Sr2Ca(PO4)2 [R-3m], (0001) surface, ending in Sr over 3 O; DFT (r2SCAN); Δz of surface Sr (positive away from the slab center) -0.17 Å